First-principles data

silanol-terminated SiO2 (α-cristobalite, (101) face) with 4.9 single ≡Si–OH sites per nm², N atom (in C6H17N3Zr; bonded to 2 C and Zr; accepting an H bond from O) of the adsorbed product of the step O-Zr(NMe2)3* + O → O-Zr(NMe2)2(NMeCH2)* + OH (earlier: Zr(NMe2)4 binds at O-H and loses NMe2 as HNMe2), coverage 0.61 per nm²
functional: PBEsol ΔSCF on r2SCAN+rVV10 geometries
remark: not checked against measurements; the product may have lower forms
N 1s BE shift vs. N bonded to 2 C and Zr in TDMAZ vapor: 0.76 eV

clean (001)-oriented monoclinic HfO2 surface, N atom (in C3H10NSi; bonded to H and Si, and to 2 Hf of the surface) of reacted SiMe3(NHSiMe3) (split into C3H10NSi (on Hf) and C3H9Si (on O)), coverage 0.95 per nm²
functional: r2SCAN ΔSCF on r2SCAN+rVV10 geometries
remark: not checked against measurements; the surface is metastable, as it has a lower form; other products may be lower
N 1s binding energy shift referenced to N bonded to H and 2 Si in gaseous SiMe3(NHSiMe3): -0.38 eV
initial-state part of the N 1s shift (relative to N bonded to H and 2 Si in gaseous SiMe3(NHSiMe3)): 1.22 eV
final-state (screening) part of the N 1s shift (relative to N bonded to H and 2 Si in gaseous SiMe3(NHSiMe3)): -1.60 eV

β-Si3N4(0001) with 6.0 NH2 and 6.0 NH per nm², N atom (in a molecule with no bond to the surface; bonded to 2 C and Hf; one of 4 alike) of intact adsorbed Hf(NEt2)4, coverage 0.67 per nm²
functional: r2SCAN ΔSCF on r2SCAN+rVV10 geometries
remark: not checked against measurements
N 1s CLS referenced to N bonded to 2 C and Hf in free Hf(NEt2)4 molecule: -0.68 eV
initial-state part of the N 1s shift (relative to N bonded to 2 C and Hf in gaseous Hf(NEt2)4): 0.08 eV
final-state (screening) part of the N 1s shift (relative to N bonded to 2 C and Hf in gaseous Hf(NEt2)4): -0.76 eV

hydroxylated monoclinic ZrO2(-111), with 4.5 bridging OH per nm², N atom (in C7H12NOZr; bonded to 2 C and Zr, and to Zr of the surface) of the adsorbed product of the step O-Zr(C5H5)(NMe2)2* + H2O → O-Zr(C5H5)(NMe2)(OH)* + HNMe2 (earlier: ZrCp(NMe2)3 binds at O-H and loses NMe2 as HNMe2), coverage 0.75 per nm²
functional: PBEsol ΔSCF on r2SCAN+rVV10 geometries
remark: not checked against measurements; the product may have lower forms
N 1s core-level binding-energy shift relative to N bonded to 2 C and Zr in gaseous ZrCp(NMe2)3, averaged over 3 such atoms: -0.15 eV